Calculated properties

formula  space group  case  method  DOS mass of holes m_dh from G0W0 quasiparticle bands [m0]
orthorhombic silicon carbide (SiC)  Cmc21  start: r²SCAN, carriers: holes  G0W0 from r2SCAN, with spin-orbit coupling where it matters, at 300 K  1.64
rhombohedral InScS2  R-3m  -  G0W0 from r2SCAN, with spin-orbit coupling where it matters, at 300 K  0.49
tetragonal PbSr3SeS3  P4/mmm  -  G0W0 from r2SCAN, with spin-orbit coupling where it matters, at 300 K  0.76
rhombohedral Al2Ge4O9  R3  start: r²SCAN, carriers: holes  G0W0 from r2SCAN, with spin-orbit coupling where it matters, at 300 K  0.77